DD-RSH-CAM predicts that H in an interstitial position (H(i)) in BaMg5As4 (space group P-3m1) has an ε(1+/1−) − E_v of 0.70 eV and an E_c − ε(1+/1−) of 0.78 eV.

HSE06 hybrid DFT gives a (110) slab of MgB7 (magnesium heptaboride) (space group Imma) (2 B termination above B, from the bulk band edges) an E_vac − E_VBM of 5.92 eV.